Simulation summary

At the r²SCAN+rVV10 level, a surface Si atom (bonded to 3 N, and to N of the adsorbate; 0.3 Å below the adsorbate-free surface's top heavy atom; one of 3 alike) beside intact adsorbed ZrCp(NMe2)3 on bare β-Si3N4(0001) (coverage 0.67 per nm²) (remark: the surface is metastable, as it has a lower form; partly dissociated, with a bond stretched by over 18%) shows a minimum bond distance r_min(Si–N) of 1.69 Å, a longest Si–N bond of 1.78 Å and a bond length between surface Si and adsorbate N of 1.78 Å.